{"compound": "Ni5Cu3", "space_group": "R-3m", "method": "SevenNet-0 (machine-learned potential)", "lowest optical phonon at the zone centre (negative if imaginary) [cm⁻¹]": 113.6}
{"compound": "ordered AlAs0.875Sb0.125", "space_group": "I-42m", "method": "GFN1-xTB (tight binding)", "lowest optical phonon at the zone centre (negative if imaginary) [cm⁻¹]": 29.30}
{"compound": "hafnium germanate", "space_group": "Pc", "method": "SevenNet-0 (machine-learned potential)", "lowest optical phonon at the zone centre (negative if imaginary) [cm⁻¹]": 102.2}
{"compound": "HgZn2S2Se", "space_group": "P3m1", "method": "DFT (PBEsol)", "lowest optical phonon at the zone centre (negative if imaginary) [cm⁻¹]": 25.28}
{"compound": "RbKCdTe", "space_group": "F-43m", "method": "DFT (PBEsol)", "lowest optical phonon at the zone centre (negative if imaginary) [cm⁻¹]": 43.02, "mean electronic relative permittivity": 7.748, "long-wavelength refractive index (mean over directions)": 2.784, "birefringence (extraordinary less ordinary index)": 0.000}
{"compound": "yttrium platinum borocarbide", "space_group": "I4/mmm", "method": "hybrid DFT (HSE06)", "lowest optical phonon at the zone centre (negative if imaginary) [cm⁻¹]": 64.19}
{"compound": "Co5Pt4", "space_group": "I4/mmm", "method": "PET-OMat-S (machine-learned potential)", "lowest optical phonon at the zone centre (negative if imaginary) [cm⁻¹]": 82.59}
{"compound": "NbVN", "space_group": "P4/nmm", "method": "BEEF-vdW", "lowest optical phonon at the zone centre (negative if imaginary) [cm⁻¹]": 138.7}
{"compound": "LiBaSrO6At", "space_group": "F-43m", "method": "DFT (PBEsol)", "lowest optical phonon at the zone centre (negative if imaginary) [cm⁻¹]": -99.34, "birefringence (extraordinary less ordinary index)": 0.000}
{"compound": "HfZrCuNiSn4", "space_group": "Pmm2", "method": "MACE-MPA-0 (machine-learned potential)", "lowest optical phonon at the zone centre (negative if imaginary) [cm⁻¹]": 35.96}
{"compound": "Cs2TeCl2Br4", "space_group": "I4/mmm", "method": "DFT (PBEsol)", "lowest optical phonon at the zone centre (negative if imaginary) [cm⁻¹]": 21.80}
{"compound": "Cs6H2ClF3", "space_group": "Cm", "method": "SevenNet-0 (machine-learned potential)", "lowest optical phonon at the zone centre (negative if imaginary) [cm⁻¹]": 21.40}
{"compound": "Ag4InSnSb2", "space_group": "P-4m2", "method": "PET-MAD-S 1.6 (machine-learned potential)", "lowest optical phonon at the zone centre (negative if imaginary) [cm⁻¹]": 17.47}
{"compound": "Al3NO7", "space_group": "R3m", "method": "MACE-MPA-0 (machine-learned potential)", "lowest optical phonon at the zone centre (negative if imaginary) [cm⁻¹]": -78.24}
{"compound": "BaNaBiS3", "space_group": "P21/m", "method": "MACE-MPA-0 (machine-learned potential)", "lowest optical phonon at the zone centre (negative if imaginary) [cm⁻¹]": 29.78}
{"compound": "YIn2Ga6", "space_group": "P6/mmm", "method": "PET-OMat-S (machine-learned potential)", "lowest optical phonon at the zone centre (negative if imaginary) [cm⁻¹]": 14.36}
{"compound": "Nb2RuCu3", "space_group": "P63/mmc", "method": "DFT (r2SCAN)", "lowest optical phonon at the zone centre (negative if imaginary) [cm⁻¹]": 79.08}
{"compound": "ordered RbO4I0.5Br0.5", "space_group": "I-4m2", "method": "DFT (PBEsol)", "lowest optical phonon at the zone centre (negative if imaginary) [cm⁻¹]": -68.64, "mean electronic relative permittivity": 2.581, "long-wavelength refractive index (mean over directions)": 1.606, "birefringence (extraordinary less ordinary index)": -0.027}
{"compound": "Hf6CO2", "space_group": "P-31m", "method": "PET-MAD-S 1.6 (machine-learned potential)", "lowest optical phonon at the zone centre (negative if imaginary) [cm⁻¹]": 89.30}
{"compound": "Ti2RuSi2", "space_group": "P4/mbm", "method": "PET-OMAD-S (machine-learned potential)", "lowest optical phonon at the zone centre (negative if imaginary) [cm⁻¹]": 87.57}
{"compound": "U2RhC2", "space_group": "I4/mmm", "method": "MACE-MPA-0 (machine-learned potential)", "lowest optical phonon at the zone centre (negative if imaginary) [cm⁻¹]": 82.76}
{"compound": "Li5PSe", "space_group": "P4/mmm", "method": "DFT (PBEsol)", "lowest optical phonon at the zone centre (negative if imaginary) [cm⁻¹]": 128.5, "mean electronic relative permittivity": 6.171, "long-wavelength refractive index (mean over directions)": 2.484, "birefringence (extraordinary less ordinary index)": 0.003}
{"compound": "BaRuN3", "space_group": "Cmcm", "method": "PET-OMAD-S (machine-learned potential)", "lowest optical phonon at the zone centre (negative if imaginary) [cm⁻¹]": -68.61}
{"compound": "Mg3PtPd8", "space_group": "R-3m", "method": "PET-OMAD-S (machine-learned potential)", "lowest optical phonon at the zone centre (negative if imaginary) [cm⁻¹]": -53.17}
{"compound": "Sr3Ga", "space_group": "P4/mmm", "method": "PET-OMat-S (machine-learned potential)", "lowest optical phonon at the zone centre (negative if imaginary) [cm⁻¹]": 47.11}
{"compound": "MgAuSb", "space_group": "F-43m", "system": "-1% biaxial strain parallel to (001)", "method": "PET-OMAD-S (machine-learned potential)", "lowest optical phonon at the zone centre (negative if imaginary) [cm⁻¹]": 122.4}
{"compound": "Mg2PbH6", "space_group": "P-31m", "method": "DFT (PBEsol)", "lowest optical phonon at the zone centre (negative if imaginary) [cm⁻¹]": 76.65}
{"compound": "Hf3Nb2C4", "space_group": "C2/m", "method": "PET-MAD-S 1.6 (machine-learned potential)", "lowest optical phonon at the zone centre (negative if imaginary) [cm⁻¹]": 123.8}
{"compound": "Ti2CoZn", "space_group": "P4/mmm", "method": "DFT (PBEsol)", "lowest optical phonon at the zone centre (negative if imaginary) [cm⁻¹]": 120.9}
{"compound": "Ca4Au3Sb", "space_group": "I4/mmm", "method": "DFT (r2SCAN)", "lowest optical phonon at the zone centre (negative if imaginary) [cm⁻¹]": 32.49}
{"compound": "FeCoPtNi", "space_group": "Pmmm", "method": "PET-OMat-S (machine-learned potential)", "lowest optical phonon at the zone centre (negative if imaginary) [cm⁻¹]": 129.8}
{"compound": "Hf2Ge2TiO10", "space_group": "R3m", "method": "CHGNet 0.3.0 (machine-learned potential)", "lowest optical phonon at the zone centre (negative if imaginary) [cm⁻¹]": -114.2}